According to DFT (r2SCAN), silicon at the oxygen position (5-fold site) in Sr2PbO4-type Cd$_2$SnO$_4$ (1 in every 16 substituted) (remark: doubtful: the moment doesn't fit the electron count, so bands are partly filled on this k-mesh) has a net spin magnetization integrated over the cell of 1.5 μ_B and a highest spin moment of any atom of 0.422 μ_B.
According to mBJ, spinel MgSc2Se4 [Fd-3m] has an orientationally averaged effective hole mass (harmonic average) of 0.557 m0.
At the DFT (PBEsol) level, a (100) slab of Y$_2$Rh$_2$Au [P4/mbm, #127] (film 3.6 angstroms in thickness) shows a γ$_{surf}$ of 1.5 J/m^2.
At the PBEsol+DMFT level, iridium at the rhodium position in Mn$_3$Rh$_2$Se$_8$ [C2/m, #12] (1 in every 4 substituted) (remark: not the ground state) shows a largest persistent d-electron local moment in the paramagnet of 4.413 μ_B and a highest instantaneous on-site magnetic moment of the d electrons of 4.465 μ_B.